Calculations on MgGePAs (No. 24) with PET-MAD-S 1.6 (machine-learned potential) yield an elastic Debye temperature of 336.1 K.

Calculations on IrCu (No. 129) with PBEsol yield an elastic Debye temperature of 377.2 K.

With MACE-MPA-0 (machine-learned potential), we obtain for Li4SnO4 (No. 63) an elastic Debye temperature of 512.5 K.

Calculations on Y6PSb5 (No. 12) with PET-OMat-S (machine-learned potential) yield an elastic Debye temperature of 267.9 K.

With PBEsol, we obtain for Zr6RuSe2 (P-62m) an elastic Debye temperature of 347.6 K.

With HSE06, we obtain for BaSr2Mg3O6 (No. 5) an elastic Debye temperature of 417.9 K.

Calculations on Sr2Ni2As2N (No. 12) with PBEsol yield an elastic Debye temperature of 303.8 K.

With SevenNet-l3i5+D3(BJ) (machine-learned potential), we obtain for Sc2HfO5 (Cmcm) an elastic Debye temperature of 470.4 K.